formula; symmetry; system; method; remark; result
Cs2NaNF6; Fm-3m; at 3 GPa; rev-vdW-DF2; -; electron effective mass 1.53 electron masses
Sn3Si; I-42d; -; GAM; -; formation energy 0.35 eV per atom
L12 Ni3Sn; -; ε_biax = +1% in the (001) plane; DFT (r2SCAN); -; "density 9.643 g/cm³; mean distance to the nearest neighbour 2.609 Å; shortest distance from Ni to its first shell of neighbours 2.609 Å; longest distance from Ni to its first shell of neighbours 2.636 Å; strain normal to the (001) plane -1.079 %"
C2H8ClN5O; P-1, no. 2; uniaxial strain ∥ [001]: -1.5%; rVV10; doubtful; hole mass (harmonic mean over directions) 3.891 m_e
GaSCl; P3m1, no. 156; -; PET-MAD-S 1.6+D3(BJ) (machine-learned potential); -; energy relative to the R3m structure -0.93 meV/atom
Zr5BSn3; P63/mcm; +1% uniaxial strain along [1-100], other dimensions held; DFT (PBEsol); -; "density of states within about 0.4 eV of the Fermi level 0.592 states/eV per atom; energy relative to the unstrained cell 1.318 meV/atom; uniaxial stress, positive in tension 2.336 GPa"
β-BFO; -; 6 GPa; hybrid DFT (HSE06); not the ground state; calculated band gap 1.95 eV
CaBiSeS; R3m, no. 160; -; mBEEF; -; volume 26.6 Å³ per atom
Ba2TlVO6; R-3, no. 148; -; DFT (r2SCAN); doubtful; volume 14.0 Å³ per atom
MgFe2Pd9; I4/mmm, no. 139; ordered I4/mmm structure with 67% unlike-atom pairs; DFT (PBEsol); -; "density of states within about 0.4 eV of the Fermi level 0.901 states/eV per atom; spin polarisation near the Fermi level -24.59 %; largest spin moment on one atom 3.296 μB; energy relative to the P4/mmm order 4.158 meV/atom"
Hf2TaZrS8; P3m1; -; r2SCAN+rVV10; -; volume 21.7 Å³ per atom
zinc aluminate spinel; -; +3.6% equibiaxial strain in (111), other strain components zero; PET-MAD-S 1.6 (machine-learned potential); -; "energy relative to the unstrained cell 34.10 meV/atom; mean in-plane stress, positive in tension 14.99 GPa"